DFT results

[DFT (r2SCAN)] LaRuSbO6 (P312): E_form = -2.1 eV atom⁻¹
[r2SCAN+rVV10] Cd3Se2S (Cc): E_form = -0.7 eV atom⁻¹